ZrCl₄ (zirconium chloride) [P2/c, monoclinic], +2.4% (010) biaxial strain, out-of-plane dimension fixed
functional: PBE+D3(BJ)
E(ε) − E(0): 2.017 meV atom⁻¹
mean in-plane stress (negative in compression): 0.625 GPa